With transition-state theory on rev-vdW-DF2//r2SCAN+rVV10 (no better than guessing on published processes), we obtain for the initial uptake of MoCl5 after the inhibitor 3-hexyne (100 Pa; a full layer wherever it stays) on adsorbate-free TiN(100) paired with non-crystalline SiO2 bearing 4.1 OH per square nanometre (precursor supplied at 10 Pa) (remark: this method missed its lab check on sticking probabilities; first steps on ideal surfaces, not a film's selectivity; one patch of a glass that a learned potential made; the slab has a lower form; this approach missed its lab check on selectivity; uptake on SiO2 may be too low; uptake on TiN(100) is rough) a log10 of the uptake rate on TiN(100) over that on SiO2 at 250 °C of 2.0 and a log10 of the uptake rate on TiN(100) over that on SiO2 at 550 °C of 2.8.